{"compound": "RhIrZn4Si2", "space_group": "P-6m2", "method": "r²SCAN", "ε″ (interband, 3 eV)": 16, "ε″ (interband, 5 eV)": 9.3}
{"compound": "La2Ir2CuSi3", "space_group": "Amm2, orthorhombic", "method": "r²SCAN", "ε″ (interband, 0.5 eV)": 41, "ε″ (interband, 0.75 eV)": 17, "ε″ (interband, 1 eV)": 16, "ε″ (interband, 1.25 eV)": 17, "ε″ (interband, 1.5 eV)": 16, "ε″ (interband, 2 eV)": 18}
{"compound": "VFe4", "space_group": "I4/m", "method": "r²SCAN", "ε″ (interband, 3 eV)": 24, "ε″ (interband, 5 eV)": 7.1}
{"compound": "Ag5SnSe5", "space_group": "C2/m, monoclinic", "method": "r²SCAN", "ε″ (interband, 3 eV)": 8.7, "ε″ (interband, 5 eV)": 8.3}
{"compound": "CaPt2GaGe", "space_group": "P4/nmm, tetragonal", "method": "r²SCAN", "ε″ (interband, 0.5 eV)": 51, "ε″ (interband, 0.75 eV)": 56, "ε″ (interband, 1 eV)": 54, "ε″ (interband, 1.25 eV)": 35, "ε″ (interband, 1.5 eV)": 36, "ε″ (interband, 2 eV)": 16}
{"compound": "MgRuGa", "space_group": "Pmmm", "method": "r²SCAN", "ε″ (interband, 3 eV)": 5.2, "ε″ (interband, 5 eV)": 9.0}
{"compound": "Pd6AgAu5", "space_group": "Cmmm, orthorhombic", "method": "r²SCAN", "ε″ (interband, 3 eV)": 9.4, "ε″ (interband, 5 eV)": 4.6}
{"compound": "Zr4IrN2", "space_group": "Cmcm, orthorhombic", "method": "r²SCAN", "ε″ (interband, 0.5 eV)": 75, "ε″ (interband, 0.75 eV)": 52, "ε″ (interband, 1 eV)": 33, "ε″ (interband, 1.25 eV)": 27, "ε″ (interband, 1.5 eV)": 22, "ε″ (interband, 2 eV)": 15}
{"compound": "TiTaMnRu", "space_group": "F-43m, cubic", "method": "r²SCAN", "ε″ (interband, 3 eV)": 30, "ε″ (interband, 5 eV)": 21}
{"compound": "Mg3ZnBi", "space_group": "P2_1/m, monoclinic", "method": "r²SCAN", "ε″ (interband, 3 eV)": 17, "ε″ (interband, 5 eV)": 3.6}
{"compound": "Ta4GaSiC2", "space_group": "P-6m2, hexagonal", "method": "r²SCAN", "ε″ (interband, 0.5 eV)": 30, "ε″ (interband, 0.75 eV)": 39, "ε″ (interband, 1 eV)": 37, "ε″ (interband, 1.25 eV)": 32, "ε″ (interband, 1.5 eV)": 29, "ε″ (interband, 2 eV)": 21}
{"compound": "Y3Ru3Ga8", "space_group": "Immm, orthorhombic", "method": "r²SCAN", "ε″ (interband, 3 eV)": 16, "ε″ (interband, 5 eV)": 10}